Calculations on the Pd-H pair (Pd_{Si}–H_{i}) in c-Si (charge 0, spin 1/2, about C1 symmetry, nucleus: Si with 1 H at 1.70 Å, 3 Si at 2.32 to 2.37 Å and 1 Pd at 2.44 Å, 4.04 Å from the atom with the most spin) with DD-PBE0 on HSE06 geometries (remark: the isotropic part lacks core polarization) yield a ²⁹Si isotropic hf coupling (A_xx + A_yy + A_zz)/3 of -17.2 MHz and an anisotropic part b of the silicon-29 hyperfine interaction (where A∥ = a + 2b) of -10.5 MHz.